First-principles data

With GGA-PBEsol, we obtain for Mo2IrAg2Pt3 (space group Pmm2) (-2% uniaxial strain along [001]) a volume of 15 Å³/atom.